Calculated properties

r2SCAN+U+rVV10 predicts that InMnCdCl5 (space group C2/c) has a calculated smallest direct gap of 3.23 eV. HSE06 predicts that AuTc(PO4)2 (space group P-1) has a calculated smallest direct gap of 2.14 eV.